Computed values

Crystal	Space group	Method	Result
Sc3S2	R-3c	r2SCAN meta-GGA	imaginary dielectric function ε_2 (interband only) at 3 eV 7.7; imaginary dielectric function ε_2 (interband only) at 5 eV 4.2
Pd15Ga4Bi	P4/mmm	r2SCAN meta-GGA	imaginary dielectric function ε_2 (interband only) at 0.5 eV 53; imaginary dielectric function ε_2 (interband only) at 0.75 eV 34; imaginary dielectric function ε_2 (interband only) at 1 eV 32; imaginary dielectric function ε_2 (interband only) at 1.25 eV 39; imaginary dielectric function ε_2 (interband only) at 1.5 eV 41; imaginary dielectric function ε_2 (interband only) at 2 eV 31
YMgPd2	P4/mmm	r2SCAN meta-GGA	imaginary dielectric function ε_2 (interband only) at 3 eV 7.8; imaginary dielectric function ε_2 (interband only) at 5 eV 6.1
Au4In3Sb	Pmm2	r2SCAN meta-GGA	imaginary dielectric function ε_2 (interband only) at 3 eV 8.0; imaginary dielectric function ε_2 (interband only) at 5 eV 3.9